Crystal & Space group & Theory & Result \\
\hline
TiFeGe & Pnma & DFT (r2SCAN) & density 6.83 g/cm³; cohesive energy 4.92 eV/atom; states at Fermi level 0.249 per eV per atom \\
LuOCl & R-3m & hybrid DFT (HSE06) & calculated band gap 6.07 eV \\
W2Fe3Si & P63/mmc & r2SCAN with spin-orbit coupling, self-consistent & self-consistent anisotropy constant K in r2SCAN -16.79 MJ/m³; self-consistent anisotropy energy per magnetic atom in r2SCAN -2.650 meV \\
L12 Ir$_{3}$V & - & DFT (PBE) & shear modulus 217 GPa; Young's modulus 532 GPa \\
Ca$_{2}$CrO$_{6}$Ru & R$\bar{3}$, No. 148 & r2SCAN+U & volume 11.1 Å³/atom \\
Cl$_{9}$Na$_{2}$Ta$_{3}$ & C2/m, No. 12 & r2SCAN+rVV10 & magnetic moment 0.00 μB/atom \\
Ni$_{2}$S$_{6}$SnZr & R3, No. 146 & DFT (r2SCAN) & magnetic moment 0.00 μB/atom \\
Na2TeCl6 & R-3 & r2SCAN+rVV10 & formation energy -1.39 eV/atom \\
YSbTe & P4/nmm & DFT (r2SCAN) & formation energy -1.29 eV/atom \\
lambda-Fe$_{2}$W & - & DFT (PBE) & largest atomic moment 1.15 μB; magnetisation 0.36 T; size of the spin polarisation at Fermi level 35 % \\
SrNi2Si4 & I4/mmm & DFT (r2SCAN) & magnetic moment 0.00 μB/atom \\
C$_{2}$MoV & P6$_{3}$/mmc, No. 194 & DFT (r2SCAN) & magnetic moment 0.25 μB/atom \\
Br$_{2}$I$_{2}$SiSr$_{4}$ & C2/m, No. 12 & r2SCAN+rVV10 & calculated least direct gap 0.44 eV \\
F$_{6}$MgMn & Fm$\bar{3}$m, No. 225 & DFT (PBE) & largest atomic moment 2.34 μB; magnetisation 0.00 T; lead of parallel spins over the best other order -3 meV per magnetic atom \\
barium tellurite (BaTeO$_{3}$) & R3c, No. 161 & r2SCAN+rVV10 & density 6.02 g/cm³; cohesive energy 4.77 eV/atom \\
F$_{6}$KNi$_{2}$ & I$\bar{4}$m2, No. 119 & hybrid DFT (HSE06) & formation energy -2.34 eV/atom \\